## Pa3AsN4 [R-3m], temperature: 1600
PET-MAD corrected by r2SCAN, by classical dynamics results
mean CLTE, 300 K to 1600 K (MD, DFT-corrected potential): 9.4 ×10⁻⁶ K⁻¹